First-principles data

crystal; symmetry; functional; wavenumber of the lowest-lying optical phonon at the Brillouin zone centre (negative if imaginary) [cm-1]; ⟨ε_∞⟩; n_∞ (orientational average); optical birefringence (extraordinary minus ordinary)
SrCa₂O₃; P3̄m1, no. 164; PBEsol; 118.5; 3.886; 1.971; 0.002